{"formula": "Ca3Pt7Zn2", "sg": "R-3m", "xc": "r²SCAN", "abs. cross section per particle volume (small sphere in water, 400–700 nm) [μm²/μm³]": 17, "abs. cross section per particle volume (small sphere in water, 700–1350 nm) [μm²/μm³]": 4.8}
{"formula": "Sc3MgPd4", "sg": "R-3m", "xc": "r²SCAN", "abs. cross section per particle volume (small sphere in water, 400–700 nm) [μm²/μm³]": 33, "abs. cross section per particle volume (small sphere in water, 700–1350 nm) [μm²/μm³]": 4.8}